wurtzite GaN (P63mc), Ca on Ga's site next to F on N's site, charge 0, spin 1/2, about C1 symmetry, nucleus: Ca with 1 F at 2.18 Å and 3 N at 2.21 to 2.24 Å, part of the defect, 3.12 Å from the atom with the most spin | HSE06 (remark: this charge is never the stable one) | quadrupole coupling eQVzz/h of ⁴³Ca -1.87 MHz | field-gradient asymmetry η 0.84 | net spin on the atom (in its Voronoi cell) 0.078 electrons | net s spin on the atom (in its PAW sphere) 0.012 electrons | net p spin on the atom (in its PAW sphere) 0.005 electrons | net d spin on the atom (in its PAW sphere) 0.018 electrons
the reaction Ru(dmbd)(CO)3* + O* → Ru(CO)3* + CH3C(CH2)C(CH3)CH2O* on Ru(10-15) precovered with 5.9 O per nm², 1.69 nm² cell, dmbd: 2,3-dimethylbutadiene | r2SCAN+rVV10//rev-vdW-DF2 (remark: the same calculation in rev-vdW-DF2 missed its lab check on clean surfaces' barriers; the layer rearranges into a higher form than its reference, and a lower one may exist; the search may have missed a lower arrangement of the layer; only an estimate, as no saddle converged) | activation barrier from the separately adsorbed reactants 2.45 eV
β-Ga2O3 (C2/m), Be on Ga's site next to Fe on Ga's site, charge -1, spin 5/2, on the Ga site with 4 O at a mean 1.84 Å and the Ga site with 6 O at a mean 2.00 Å, about C1 symmetry, nucleus: Ga with 6 O at 1.92 to 2.18 Å, 2.94 Å from the atom with the most spin | PBEsol on HSE06 geometries (remark: the isotropic part lacks core polarization) | isotropic ⁶⁹Ga hyperfine coupling a 10.1 MHz | axial ⁶⁹Ga hyperfine coupling b (A∥ = a + 2b) 0.83 MHz
hexagonal La2O3 (P-3m1), Zr on La's site next to interstitial H, charge +1, spin 1/2, about C1 symmetry | PBEsol on HSE06 geometries (remark: this charge is never the stable one) | net spin on all the H atoms 0.32 electrons | net spin on all the La atoms 0.15 electrons | net spin on all the O atoms 0.28 electrons | net spin on all the Zr atoms 0.26 electrons
aqueous H2O2 oxidation of the Ge–H bond in the SiGe model cluster Ge(SiH3)2(OH)–H, 1 M etchant, +3 explicit H2O, multi-step oxidation | ωB97M-V/C-PCM//B3LYP-D4 (remark: this method missed its lab check; probably too high, as this functional overestimates saddles with a long O-O bond; ωB97M-V's barriers for Ge and SiGe are far above those from measured etch rates) | Gibbs energy barrier at 25 °C (largest rise from the reactants or any minimum reached first) 155.0 kJ/mol | log10 of the Eyring rate per bond in s⁻¹ (25 °C, 1 mol/L of etchant) -14.4
bare (111)-oriented aluminum surface, N atom (bonded to 2 C and Hf, and to Al of the surface) of intact adsorbed HfCp(NMe2)3, adsorbed at a surface density of 0.91 × 10¹⁴ per cm² | RPBE ΔSCF on r2SCAN+rVV10 geometries (remark: its lab check passed, but had no case like this; the hole is probably overscreened in this small cell) | core-level N 1s binding energy (from the Fermi level, calibrated to one measured line) 399.35 eV
substrate-free HfO2 film with a thickness of 6 cation layers, cut parallel to the (100) plane of the polar Pca21 crystal, polar axis c, bare 1×2 supercell (51 Å²), 1 Nb_Hf and 1 N_O in the second cation layer | r2SCAN+rVV10 (remark: not checked against measurements; the doped film is only metastable) | mean effective coordination number of Nb 5.2 | mean bond length of Nb 1.993 Å | mean Bader charge of Nb 2.73 e | mean number of cations bound to N 4 | mean bond length of N 2.170 Å | mean Bader charge of N -1.57 e
non-crystalline InGaZnO4 formed by cooling at 270 kelvin per picosecond, Ga atom (neighbours O at 1.91, 1.93, 2.05, 2.10 and 2.12 Å; H at 1.76 Å; nearest metal Ga at 2.99 Å; 1.76 Å from the defect) at an O vacancy with one H 3.6 Å away (charge -1; as H on metal; the missing O was bonded to 2 In and 1 Ga; the metals nearest to the vacant site are Zn at 1.5 Å, In at 1.9 Å, Zn at 2.1 Å, Zn at 2.6 Å and Ga at 3.0 Å) | LAK ΔSCF on r2SCAN geometries (remark: not checked against measurements; a learned potential made the glass; metals trap two of the electrons, and in HSE06 such forms are almost never as stable as charge +1; includes a lasting rearrangement of the glass; without the cell's charged background, about 0.2 eV higher per unit of positive charge) | core-level Ga 2p binding-energy shift (relative to its element's mean in the defect-free film) 0.03 eV
α-cristobalite SiO2 (101) with silanol number αOH = 4.9 nm⁻² (single silanols), C atom (in C2H6AlO; bonded to 3 H and O) of the adsorbed product of the step O-AlMe2* + N2O → O-AlMe(OMe)* + N2 (earlier: AlMe3 monomer binds at O-H and loses Me as CH4), adsorbed at a surface density of 0.61 × 10¹⁴ per cm² | HSE06 ΔSCF on r2SCAN+rVV10 geometries (remark: not checked against measurements; the product may have lower forms) | core-level C 1s binding-energy shift (relative to C bonded to 3 H and Al in gaseous AlMe3) 2.40 eV
Zn2SnO4 (P4122) with a 6.25% Ce fraction on the Sn sublattice (7.7×10²⁰ cm⁻³), neutral dopants arranged periodically, fixed undoped r2SCAN cell, without spin-orbit interaction | TASK on r2SCAN geometries (remark: not checked against measurements) | band velocity relative to the undoped band's (corrected for the array's band folding, conduction band, at the level that one electron per dopant would reach) 0.99 | spectral weight kept by the unfolded band (conduction band, at the level that one electron per dopant would reach) 91 % | share of the band on Ce (conduction band, at the level that one electron per dopant would reach) 2.2 % | share of the band on the replaced atom before doping (conduction band, at the level that one electron per dopant would reach) 1.5 %
Al(CH3CH(CH2)CH3)3Cl* on RuAl(110) with mixed Al/Ru termination | optB88-vdW//rev-vdW-DF2 (remark: the same calculation in rev-vdW-DF2 missed its lab check) | formation energy (against Al(s), CH4(g), HCl(g) and H2(g)) 4.19 eV
solid Eu(C2H12B2N)3(thf) (C2H12B2N has SMILES [BH3-][N+]([BH3-])(C)C), molecular crystal, space group Pca21, 8 formula units per primitive cell, an ordered model of a disordered crystal | rev-vdW-DF2 | density 1.306 g/cm³ | shortest lattice constant 10.248 Å | middle lattice constant 20.318 Å | longest lattice constant 21.457 Å
amorphous In-Ga-Zn-O (In:Ga:Zn = 1:3:2), Zn atom (bonded to 4 O; 3.86 Å from the defect) at an O vacancy holding one H (charge -1; as H on metal; the missing O was bonded to 2 Ga and 1 Zn; nearest metals Ga at 1.5 Å, Ga at 1.6 Å, Zn at 2.0 Å, Ga at 3.5 Å and Zn at 3.5 Å) | r²SCAN (remark: such values missed their lab check; a learned potential made the glass; metals trap two of the electrons, and in HSE06 such forms are almost never as stable as charge +1) | quadrupole coupling C_Q of ⁶⁷Zn 22.4 MHz | field-gradient asymmetry η 0.81
amorphous ternary oxide containing indium and zinc in a mole ratio of 5 to 1, O atom (neighbours In at 2.14 Å (which has 5 O), In at 2.18 Å (6 O), In at 2.18 Å (6 O), In at 2.37 Å (6 O); 3.35 Å from the defect) at an O vacancy (charge +2; the missing O was bonded to 2 In and 1 Zn; nearest metals Zn at 2.1 Å, In at 2.5 Å, In at 2.5 Å, Zn at 2.6 Å and In at 3.4 Å), 1 eV broadening, energies calibrated against the measured ZnO peak | r2SCAN with half a core hole (remark: such values missed their lab check; a learned potential made the glass) | onset of the O K-edge absorption (where the cross-section reaches 0.25 Mb) 531.22 eV | centroid of the O K-edge absorption (over 528 to 548 eV) 538.33 eV | peak energy of the O K-edge absorption (1st of 3 peaks) 533.3 eV | peak energy of the O K-edge absorption (2nd of 3 peaks) 537.9 eV | peak energy of the O K-edge absorption (3rd of 3 peaks) 545.9 eV
gas-phase oxidative addition of HBr to Rh(acac) to give RhH(acac)Br, acac: acetylacetonate | ωB97M-V//ωB97X-D3(BJ) (remark: this method missed its lab check on transition metals' reaction enthalpies; a ground state's spin is unsure) | reaction enthalpy at 298 K -163.1 kJ/mol | Gibbs energy of reaction at 100 °C and 1 bar -104.5 kJ/mol | Gibbs energy of reaction at 200 °C and 1 bar -88.3 kJ/mol | Gibbs energy of reaction at 300 °C and 1 bar -72.1 kJ/mol | Gibbs energy of reaction at 400 °C and 1 bar -55.9 kJ/mol
NiCl2 adsorbed on Ni-terminated δ-Ni2Si(100) (axes b < a < c) precovered with 13.4 Si per nm², 1.05 nm² cell | optB88-vdW//rev-vdW-DF2 (remark: the same calculation in rev-vdW-DF2 missed its lab check on clean surfaces; the surface itself rearranges; it may split as it lands) | adsorption energy (negative if bound) -3.50 eV | change in adsorption energy from the clean surface (positive if weaker) 0.28 eV
Co_Ni at the Σ5(210)[001] STGB in NiAl (CsCl structure), 1.36 solutes per nm² of boundary | PBEsol + Landauer transport (remark: the same calculation in r2SCAN missed its lab check on pure metals' clean boundaries; the solute hardly binds there; the solute's site lies off the boundary plane; what a magnetic solute adds depends strongly on the functional; the functionals differ on the solute's moment; may not be converged; its magnetic state is unsure) | specific resistance added to the clean boundary's 0.068 fΩ m² | specific resistance 0.851 fΩ m² | mean electron reflection probability 46.6 % | Landauer conductance per area 0.5468 ×10¹⁵ S/m²
bare Ir(111), C atom (bonded to 3 H and Si; one of 3 alike) of intact adsorbed SiMe3(OH), coverage 0.98 per nm² | r2SCAN ΔSCF on r2SCAN+rVV10 geometries (remark: its lab check passed, but had no case like this) | core-level C 1s binding energy (from the Fermi level, calibrated to one measured line) 283.74 eV
tetragonal (P42/nmc) Hf0.5Zr0.5O2 with La on 6.25% of the cation sites and H on 3.12% of the anion sites, stress-free, one quasi-random Hf15Zr15La2O62H2 cell | r2SCAN+rVV10 | density 8.124 g/cm³ | effective polar phonon frequency 164 cm-1
ferroelectric orthorhombic HfO2, Sc_Hf–N_O center, charge +3, spin 1/2, on the O site with 3 Hf at a mean 2.10 Å, about C1 symmetry, nucleus: Hf with 6 O at 2.04 to 2.23 Å and 1 N at 2.30 Å, 2.3 Å from the atom with the most spin | PBEsol on HSE06 geometries (remark: the electron may be partly the host's own; the isotropic part lacks core polarization) | isotropic ¹⁷⁷Hf hyperfine coupling a -6.92 MHz | axial ¹⁷⁷Hf hyperfine coupling b (A∥ = a + 2b) 0.90 MHz
quartz-type GeO2, P_Ge–N_O center, minimum-energy configuration at every charge state | r²SCAN (remark: the pair may not be bound; the supercell may bias an open shell's anisotropy; not checked against measurements) | lowest principal value of the elastic dipole (positive if it expands the crystal) (charge +1, Fermi level at the valence band top) -3.1 eV | middle principal value of the elastic dipole (positive if it expands the crystal) (charge +1, Fermi level at the valence band top) -2.3 eV | highest principal value of the elastic dipole (positive if it expands the crystal) (charge +1, Fermi level at the valence band top) -0.9 eV
the reaction 3 Al(CH3CH(CH2)CH3)3(g) + Ni(CO)4(g) → NiAl3(s) + 9 CH3C(CH2)CH3(g) + 4 CO(g) + 9/2 H2(g) | optB88-vdW//rev-vdW-DF2 (remark: this method missed its lab check, putting depositions too far uphill) | electronic reaction energy 7.71 eV | reaction free energy with each gas at 1 bar (200 °C) -3.04 eV | reaction free energy with each gas at 1 bar (300 °C) -4.97 eV | reaction free energy with each gas at 1 bar (400 °C) -6.90 eV
fluorinated MgO(111), with 13.1 F per nm², reaction Mg* + 2 F* + Al(CH3)3(g) → Mg vacancy + MgF(CH3)(g) + AlF(CH3)2(g) at a top Mg atom (originally bonded to 3 O and 3 F), 1.22 nm^2 surface supercell | RPBE//r2SCAN+rVV10 (remark: r2SCAN+rVV10 missed its lab check on which materials etch) | overall reaction energy per atom removed 4.96 eV
bare W(110), surface W atom (bonded to 10 W, and to 2 Cl of the adsorbate; 0.1 Å above the adsorbate-free surface's top heavy atom) beside the adsorbed product of the step WCl4* → WCl3* + Cl* (earlier: WCl5 dissociates at its bond to Cl), coverage 0.88 per nm² | r2SCAN ΔSCF on r2SCAN+rVV10 geometries (remark: its lab check passed, but had no case like this; the product may have lower forms) | core-level W 4f7/2 binding energy (from the Fermi level, calibrated to one measured line) 31.40 eV | core-level W 4f7/2 binding-energy shift (relative to the substrate's own line) 0.01 eV | initial-state part of the W 4f7/2 shift (relative to the substrate's own line) 0.23 eV | final-state (screening) part of the W 4f7/2 shift (relative to the substrate's own line) -0.22 eV